DFT results

formula & symmetry & case & functional & remark & result & experimental value \\
\hline
Y$_{2}$Au$_{4}$ZnGa$_{3}$ & C222, orthorhombic & - & r²SCAN & - & lattice constant a 6.085 angstrom; b-axis lattice constant 6.115 angstrom; lattice parameter c 10.49 angstrom & - \\
LiFeC$_{2}$O$_{6}$ & R$\bar{3}$, rhombohedral & P$_{O}$, 1 out of 24 & r²SCAN & not the ground state & lattice constant a 4.714 angstrom; lattice parameter c 15.22 angstrom; d$_{avg}$ (doped site to nearest atom) 1.739 angstrom; relative variation of the volume per atom 5.759 % & - \\
Si$_{3}$Ge$_{2}$Sn & Pm, monoclinic & P$_{Si}$ (site 5 of 6), 1 out of 12 & r²SCAN & - & lattice constant a 6.955 angstrom; b-axis lattice constant 4.063 angstrom; lattice parameter c 9.840 angstrom; average distance from the dopant site to its 4 nearest neighbors 2.402 angstrom; relative variation of the volume per atom -0.292 % & - \\
PdZn$_{3}$ & C2/m, monoclinic & - & r²SCAN & - & lattice constant a 5.353 angstrom; b-axis lattice constant 5.353 angstrom; lattice parameter c 8.191 angstrom & - \\
Cu3PSe4 & P-43m & - & r²SCAN & - & lattice constant a 5.474 angstrom & - \\
Au$_{4}$In$_{3}$Sn$_{3}$ & P3m1, trigonal & Cu$_{Au}$ (site 1 of 4), 1 out of 12 & r²SCAN & - & lattice constant a 4.513 angstrom; lattice parameter c 13.23 angstrom; average distance from the dopant site to its 8 nearest neighbors 2.745 angstrom; relative variation of the volume per atom -1.306 % & - \\
L12 Pt$_{3}$Sn & Pm$\bar{3}$m, cubic & - & PBEsol & - & lattice constant a 4.006 angstrom & a = 3.993 Å (ordered Cu3Au type) \\
La$_{2}$MnZnN & P4/mmm, tetragonal & - & r²SCAN & - & lattice constant a 5.289 angstrom; lattice parameter c 3.813 angstrom & - \\
Y2C3N6 & P-1 & Au substituting for Y, 1 in 6 & r²SCAN & - & lattice constant a 3.829 angstrom; b-axis lattice constant 5.264 angstrom; lattice parameter c 7.357 angstrom; average distance from the dopant site to its 7 nearest neighbors 2.416 angstrom; relative variation of the volume per atom 1.222 % & - \\
ramsdellite TiO$_{2}$ & - & Sb$_{Ti}$, 12.5% Sb substitution & r²SCAN & - & lattice constant a 9.573 angstrom; b-axis lattice constant 3.000 angstrom; lattice parameter c 4.877 angstrom; average distance from the dopant site to its 6 nearest neighbors 2.019 angstrom; relative variation of the volume per atom 2.984 % & - \\
NaCaLaF$_{6}$ & P3, trigonal & Hf$_{La}$, 1 out of 6 & r²SCAN & - & lattice constant a 6.066 angstrom; lattice parameter c 3.685 angstrom; average distance from the dopant site to its 9 nearest neighbors 2.177 angstrom; relative variation of the volume per atom -1.629 % & - \\
ordered MgGeP$_{0.5}$As$_{1.5}$ & C2, monoclinic & Te$_{As}$ (site 1 of 2), 1 out of 12 & r²SCAN & - & lattice constant a 12.46 angstrom; b-axis lattice constant 5.902 angstrom; lattice parameter c 5.949 angstrom; average distance from the dopant site to its 4 nearest neighbors 2.760 angstrom; relative variation of the volume per atom 2.001 % & - \\
MgHf5Ir6 & C2/m & Fe substituting for Ir (next to 6 Hf, 4 Ir and 2 Mg), 1 in 12 & r²SCAN & - & lattice constant a 8.282 angstrom; b-axis lattice constant 13.12 angstrom; lattice parameter c 4.388 angstrom; average distance from the dopant site to its 12 nearest neighbors 2.881 angstrom; relative variation of the volume per atom -0.755 % & - \\
Ag$_{5}$F$_{4}$Br & I4/m, tetragonal & - & HSE06 & - & lattice constant a 8.065 angstrom; lattice parameter c 5.296 angstrom; density 6.702 g/cm³; nearest-neighbor distance averaged over all atoms 2.391 angstrom; minimum distance between any two atoms 2.333 angstrom & - \\
PuCo$_{2}$Si$_{2}$ & Fmmm, orthorhombic & - & PBEsol & - & lattice constant a 5.388 angstrom; b-axis lattice constant 5.398 angstrom; lattice parameter c 9.744 angstrom & - \\
Mg$_{8}$PdAu$_{2}$ & Immm, orthorhombic & - & r²SCAN & - & lattice constant a 4.475 angstrom; b-axis lattice constant 7.481 angstrom; lattice parameter c 12.53 angstrom & - \\
ordered In$_{0.5}$Al$_{0.5}$As$_{0.75}$Sb$_{0.25}$ & P3m1, trigonal & Se$_{Sb}$, 1 out of 4 & r²SCAN & - & lattice constant a 4.231 angstrom; lattice parameter c 13.99 angstrom; average distance from the dopant site to its 4 nearest neighbors 2.657 angstrom; relative variation of the volume per atom -0.479 % & - \\
LaRu$_{2}$Ga$_{2}$B & P4/mmm, tetragonal & Sn$_{Ga}$, 1 out of 8 & r²SCAN & - & lattice constant a 4.210 angstrom; lattice parameter c 5.694 angstrom; average distance from the dopant site to its 5 nearest neighbors 2.683 angstrom; relative variation of the volume per atom 1.770 % & - \\
Sc2Fe3Al & P63/mmc & - & PBEsol & - & lattice constant a 4.949 angstrom; lattice parameter c 7.985 angstrom; density 5.578 g/cm³; nearest-neighbor distance averaged over all atoms 2.553 angstrom; minimum distance between any two atoms 2.361 angstrom & - \\
Cd2GeAs4 & Pnma & Tl substituting for Ge, 1 in 4 & r²SCAN & - & lattice constant a 7.285 angstrom; b-axis lattice constant 7.580 angstrom; lattice parameter c 12.80 angstrom; average distance from the dopant site to its 4 nearest neighbors 2.677 angstrom; relative variation of the volume per atom 1.802 % & - \\
SrLaGa$_{2}$ & P$\bar{1}$, triclinic & - & r²SCAN & - & lattice constant a 4.365 angstrom; b-axis lattice constant 6.353 angstrom; lattice parameter c 9.098 angstrom & - \\
Sc$_{2}$PBi & P6$_{3}$/mmc, hexagonal & - & r²SCAN & - & lattice constant a 3.927 angstrom; lattice parameter c 13.56 angstrom & - \\
Sn2Si2Ge3 & Cm & In substituting for Sn (site 2 of 4), 1 in 12 & r²SCAN & - & lattice constant a 7.179 angstrom; b-axis lattice constant 4.144 angstrom; lattice parameter c 23.90 angstrom; average distance from the dopant site to its 4 nearest neighbors 2.583 angstrom; relative variation of the volume per atom -0.145 % & - \\
Pd5PbSb & P4/mmm & - & r²SCAN & - & lattice constant a 4.085 angstrom; lattice parameter c 7.505 angstrom; density 11.42 g/cm³; nearest-neighbor distance averaged over all atoms 2.717 angstrom; mean bond length at the Sb site for 8-fold coordination 2.649 angstrom & - \\